According to DFT-PBEsol, a neutral N vacancy defect (site 2 of 2) in orthorhombic Ca₃CrN₃ (space group Cmcm, orthorhombic) (28-site supercell) (remark: doubtful: differences from other cells or methods may come from unequal k-meshes, smearings or other settings) has a maximum spin magnetic moment on a single atom of 0.702 μB.
At the DFT-PBEsol level, Sc at the Ta position in triclinic Zr₂TaMoC₄ (space group P1, triclinic) (substituted fraction x = 1/4) shows a ΔE_sub of -0.25 eV.
According to DFT-PBEsol, the (100) surface of VGa3 (space group I4/mmm) (7.4 Å film) has an average DOS within approximately ±0.2 eV of the Fermi level of 0.778 states/eV per atom.
At the DFT-PBEsol level, the (0001) facet of rhombohedral Cr₃Fe (space group R3̄m, rhombohedral) (slab thickness = 4.8 Å) shows an average distance from each atom to its closest neighbor of 2.214 Å, a height difference between the highest and lowest nuclei in the film of 3.559 Å and a separation of the closest pair of atoms of 2.124 Å.